Computed values

Formula, Symmetry, System, Functional, Result
SrGeWO6(0001), "P312, trigonal", "top layer a half layer of Sr, then 3 O, from the bulk band edges", r2SCAN, E_vac − E_CBM 1.84 eV
Hf2N2Se, "P6_3/mmc, hexagonal", point defect Se_N, r²SCAN with HSE06 band edges, trap level Et − Ev (+1/0) 1.46 eV; trap depth Ec − Et (+1/0) 0.01 eV